{"compound": "Co3PtNi2", "space_group": "P2/m, #10", "method": "TM", "density of states within about 0.2 eV of the Fermi level [states/eV per atom]": 0.861, "spin polarisation near the Fermi level [%]": -62.54, "largest spin moment on one atom [μB]": 1.841}
{"compound": "Zr2CrAu", "space_group": "P4/mmm", "system": "on the lattice of Zr2MoAu", "method": "SCAN", "density of states within about 0.2 eV of the Fermi level [states/eV per atom]": 0.855, "mean Fermi velocity [10⁵ m/s]": 3.412}
{"compound": "Nb5Se4", "space_group": "I4/m", "method": "BEEF-vdW", "density of states within about 0.2 eV of the Fermi level [states/eV per atom]": 0.566}
{"compound": "ZrIrSi", "space_group": "P-62m, #189", "method": "LDA", "density of states within about 0.2 eV of the Fermi level [states/eV per atom]": 0.351}
{"compound": "RuPt4NiSi4", "space_group": "Amm2", "system": "+1% uniaxial strain along [100], other dimensions held", "method": "HSE", "density of states within about 0.2 eV of the Fermi level [states/eV per atom]": 0.355}
{"compound": "Co2PdPt2", "space_group": "C2/m, #12", "system": "on the lattice of Co2PdNi2", "method": "r²SCAN", "density of states within about 0.2 eV of the Fermi level [states/eV per atom]": 0.720, "spin polarisation near the Fermi level [%]": -57.27, "largest spin moment on one atom [μB]": 1.924}
{"compound": "La2Ni4ZnTl3", "space_group": "P-4m2, #115", "method": "SCAN", "density of states within about 0.2 eV of the Fermi level [states/eV per atom]": 0.820}
{"compound": "BaIrPb", "space_group": "P4/nmm, #129", "system": "at 6 GPa", "method": "optB86b-vdW", "density of states within about 0.2 eV of the Fermi level [states/eV per atom]": 0.721}
{"compound": "CdMoN2", "space_group": "P63mc", "system": "-1.5% uniaxial strain along [0001], other dimensions held", "method": "r²SCAN", "density of states within about 0.2 eV of the Fermi level [states/eV per atom]": 0.126, "energy relative to the unstrained cell [meV/atom]": 3.811, "uniaxial stress, positive in tension [GPa]": -6.934}
{"compound": "Ru2NiCu5", "space_group": "C2/m, #12", "system": "at 5 GPa", "method": "r²SCAN", "density of states within about 0.2 eV of the Fermi level [states/eV per atom]": 0.787}
{"compound": "Mg4Sn3", "space_group": "Immm", "system": "at 1 GPa", "method": "GGA-PBEsol", "density of states within about 0.2 eV of the Fermi level [states/eV per atom]": 0.398}
{"compound": "MoRu3", "space_group": "Pmm2", "method": "LDA (VWN)", "density of states within about 0.2 eV of the Fermi level [states/eV per atom]": 0.918, "mean Fermi velocity [10⁵ m/s]": 4.532}
{"compound": "Ti3S4Te2", "space_group": "P-3m1, #164", "system": "-2.25% biaxial strain in the (0001) plane", "method": "r2SCAN+D3(BJ)", "density of states within about 0.2 eV of the Fermi level [states/eV per atom]": 0.363, "energy relative to the unstrained cell [meV/atom]": 10.34, "mean in-plane stress, positive in tension [GPa]": -3.490}
{"compound": "RhAu3Cu4", "space_group": "I4/mmm", "method": "HSE", "density of states within about 0.2 eV of the Fermi level [states/eV per atom]": 0.265, "shear modulus (Hill average) [GPa]": 41.62, "Young's modulus (Hill average) [GPa]": 114.4, "elastic constant C11 [GPa]": 218.8, "elastic constant C12 [GPa]": 97.61, "elastic constant C13 [GPa]": 143.8}
{"compound": "Ti2FePtCo2Al2", "space_group": "P-4m2, #115", "method": "MS-B86bl", "density of states within about 0.2 eV of the Fermi level [states/eV per atom]": 0.346, "spin polarisation near the Fermi level [%]": 99.84, "largest spin moment on one atom [μB]": 1.215}
{"compound": "Co2PdGeSi2", "space_group": "P4/mmm, #123", "method": "r²SCAN", "density of states within about 0.2 eV of the Fermi level [states/eV per atom]": 0.352, "spin polarisation near the Fermi level [%]": -10.57, "largest spin moment on one atom [μB]": 0.778}
{"compound": "Y2Sn3Si2", "space_group": "C2/m, #12", "method": "LDA", "density of states within about 0.2 eV of the Fermi level [states/eV per atom]": 0.478}
{"compound": "PdAg2O", "space_group": "Cmcm, #63", "method": "GGA-PBEsol", "density of states within about 0.2 eV of the Fermi level [states/eV per atom]": 0.250}
{"compound": "Mn3Co4Al", "space_group": "Cmmm", "system": "+2.25% biaxial strain in the (001) plane, other dimensions held", "method": "GAM", "density of states within about 0.2 eV of the Fermi level [states/eV per atom]": 1.181, "spin polarisation near the Fermi level [%]": -33.00, "largest spin moment on one atom [μB]": 3.189}
{"compound": "BaNbB4", "space_group": "P6/mmm", "system": "on the lattice of CaNbB4", "method": "r²SCAN", "density of states within about 0.2 eV of the Fermi level [states/eV per atom]": 0.353}
{"compound": "CoPt2PdSi4", "space_group": "Pm", "method": "LDA", "density of states within about 0.2 eV of the Fermi level [states/eV per atom]": 0.260}
{"compound": "FeCu7", "space_group": "I4/mmm, #139", "method": "LDA", "density of states within about 0.2 eV of the Fermi level [states/eV per atom]": 0.631, "spin polarisation near the Fermi level [%]": -59.28, "largest spin moment on one atom [μB]": 2.660}
{"compound": "TaRuFeTl", "space_group": "F-43m, #216", "method": "r²SCAN", "density of states within about 0.2 eV of the Fermi level [states/eV per atom]": 0.267, "mean Fermi velocity [10⁵ m/s]": 1.927, "shear modulus (Hill average) [GPa]": 96.08, "Young's modulus (Hill average) [GPa]": 252.0, "elastic constant C11 [GPa]": 330.9, "elastic constant C12 [GPa]": 168.8}
{"compound": "NaCl-type InAs", "method": "r²SCAN", "density of states within about 0.2 eV of the Fermi level [states/eV per atom]": 0.543, "mean Fermi velocity [10⁵ m/s]": 8.011}
{"compound": "RuNi3Ge2Si2", "space_group": "Amm2, #38", "system": "+1% uniaxial strain along [010]", "method": "r²SCAN", "density of states within about 0.2 eV of the Fermi level [states/eV per atom]": 0.180, "energy relative to the unstrained cell [meV/atom]": 0.230, "uniaxial stress, positive in tension [GPa]": 0.935}
{"compound": "Al4GaN4As", "space_group": "I-4m2", "system": "-1.5% uniaxial strain along [001]", "method": "r²SCAN", "density of states within about 0.2 eV of the Fermi level [states/eV per atom]": 0.097, "energy relative to the unstrained cell [meV/atom]": 1.145, "uniaxial stress, positive in tension [GPa]": -1.899}
{"compound": "La2Co4InGa3", "space_group": "P-4m2, #115", "system": "+1% uniaxial strain along [001]", "method": "TASK", "density of states within about 0.2 eV of the Fermi level [states/eV per atom]": 0.560}
{"compound": "Pt4AgPdSi2", "space_group": "Cm", "method": "OFR2", "density of states within about 0.2 eV of the Fermi level [states/eV per atom]": 0.360}
{"compound": "BaZn2Si", "space_group": "R3m, #160", "method": "vdW-DF2", "density of states within about 0.2 eV of the Fermi level [states/eV per atom]": 0.489, "mean Fermi velocity [10⁵ m/s]": 3.947}
{"compound": "RuPt3", "space_group": "P4/nmm, #129", "system": "at 10 GPa", "method": "r²SCAN", "density of states within about 0.2 eV of the Fermi level [states/eV per atom]": 1.191}
{"compound": "Ti4GaSn", "space_group": "P-6m2, #187", "method": "vdW-DF3-opt1", "density of states within about 0.2 eV of the Fermi level [states/eV per atom]": 1.021}
{"compound": "SrYMg4Pt2", "space_group": "Amm2, #38", "system": "+2% uniaxial strain along [100]", "method": "HSE03", "density of states within about 0.2 eV of the Fermi level [states/eV per atom]": 0.471}